{"formula": "P1 S1 U1", "sg": "No. 129", "case": "(100) surface, 7.4 Å film", "xc": "PBEsol", "net spin moment [μB/atom]": 0.6}